r2SCAN run on Sr2Pd3In [P63/mmc] finished: volume = 21.9 Å³/atom
r2SCAN run on orthorhombic Ag₇Pd₅Ba [Imm2] finished: ħω_p (intraband, unscreened) = 3.84 eV, smallest principal Drude plasma energy ħω_p = 3.56 eV, energy of the lowest-lying plasmon = 7.56 eV, plasmonic figure of merit −ε′/ε″ at 633 nm = 0.36, solar absorptance of an opaque sample = 38 %, luminous transmittance T_lum for a 10 nm thin film = 34 %
r²SCAN+rVV10 run on hexagonal VK₆P₄ [P6₃mc] finished: volume = 30.8 Å³/atom
r2SCAN run on MgZn [Cmmm] finished: 3d orbital population per Zn atom (occupied states) = 10, occupied Zn 3d band centre relative to EF = -7.68 eV
r2SCAN run on orthorhombic Zn₉Rh₂Sr₃ [Immm] finished: mean Bader effective charge QB of Sr = 1.33 e, mean Bader effective charge QB of Rh = -0.87 e, mean Bader effective charge QB of Zn = -0.25 e
r²SCAN+rVV10 run on monoclinic PbCsAsS₄ [P2₁] finished: mean Bader effective charge QB of Cs = 0.84 e, mean Bader effective charge QB of Pb = 1.14 e, mean Bader effective charge QB of As = 1.20 e, mean Bader effective charge QB of S = -0.79 e
r²SCAN+rVV10 run on orthorhombic CaTlNaCl₄ [Imma] finished: EFG tensor eigenvalue Vzz for Na = -0.71 ×10²¹ V/m², sodium electric field gradient (EFG) asymmetry parameter = 0.90, magnitude of the Na quadrupole coupling constant = 1.79 MHz, highest nuclear quadrupole resonance frequency of sodium = 1.01 MHz, EFG tensor eigenvalue Vzz for Tl = 3.68 ×10²¹ V/m², thallium electric field gradient (EFG) asymmetry parameter = 0.40
r²SCAN+U run on grattarolaite (Fe₃O₇P) finished: modulus of rigidity = 53.8 GPa, elastic modulus (E) = 145 GPa, lateral contraction ratio ν = 0.34, crystallographic density Dx = 4.03 g cm⁻³, B = 153 GPa, universal elastic anisotropy index = 0.29 [expt.: density 4.06 g/cm³ (single crystal, 298 K, X-ray diffraction)]